{"compound": "WNbS4", "space_group": "P2/m, No. 10", "method": "r2SCAN+D3(BJ)", "remark": "doubtful: the cell and its end members may not have kept one structure", "energy of mixing from NbS2 and WS2 in the R-3m structure [meV/atom]": 4.376}